First-principles data

r2SCAN+rVV10 gives Ga adatom on free-standing monolayer 2H-MoTe₂ a most stable charge with Fermi level in mid gap of 1 e.
HSE06 hybrid DFT predicts that Co on Mo's site beside O on S's site in free-standing monolayer 2H-MoS₂ has a most stable charge with Fermi level in mid gap of 0.00 e, a highest stable charge of 1 e and a lowest stable charge of -1 e.